* HfSiO₄ (hafnium silicate) (I4₁/amd, tetragonal), Si(Hf) center, charge +1, spin 1/2, about C1 symmetry, nucleus: O with 1 Si at 1.63 Å and 2 Hf at 2.13 to 2.23 Å, 2.67 Å from the atom with the most spin: HSE06 (remark: a lower, rearranged state exists) isotropic ¹⁷O hyperfine coupling a -5.42 MHz, axial ¹⁷O hyperfine coupling b (A∥ = a + 2b) -7.24 MHz, quadrupole coupling eQVzz/h of ¹⁷O -2.58 MHz, field-gradient asymmetry η 0.79, net spin on the atom (in its Voronoi cell) 0.039 electrons, net s spin on the atom (in its PAW sphere) 0.001 electrons
* low quartz (silica), C(Si) center, charge -1, spin 1/2, about C1 symmetry, nucleus: O with 2 Si at 1.60 to 1.61 Å, 3.78 Å from the atom with the most spin: r2SCAN on HSE06 geometries (remark: this charge is never the stable one; in a test radical the isotropic part was over 25% off the all-electron value) isotropic ¹⁷O hyperfine coupling a -9.16 MHz, axial ¹⁷O hyperfine coupling b (A∥ = a + 2b) -0.65 MHz
* HfZrO₄ (HZO) (Pc, monoclinic), Hᵢ center, polar orthorhombic phase, Hf and Zr in alternate (001) planes, charge 0, spin 1/2, about C1 symmetry, nucleus: O with 2 Hf at 2.12 to 2.27 Å and 2 Zr at 2.14 to 2.22 Å, 2.22 Å from the atom with the most spin: HSE06 (remark: this charge is never the stable one) isotropic ¹⁷O hyperfine coupling a -11.6 MHz, axial ¹⁷O hyperfine coupling b (A∥ = a + 2b) -6.42 MHz, net spin on the atom (in its Voronoi cell) 0.056 electrons, net s spin on the atom (in its PAW sphere) 0.001 electrons, net p spin on the atom (in its PAW sphere) 0.023 electrons
* baddeleyite (zirconium dioxide), Zrᵢ center, charge -1, spin 1/2, about C1 symmetry, nucleus: O with 4 Zr at 2.10 to 2.30 Å, 2.21 Å from the atom with the most spin: PBEsol on HSE06 geometries isotropic ¹⁷O hyperfine coupling a -9.21 MHz, axial ¹⁷O hyperfine coupling b (A∥ = a + 2b) -3.59 MHz, quadrupole coupling eQVzz/h of ¹⁷O -0.88 MHz, net spin on the atom (in its Voronoi cell) 0.047 electrons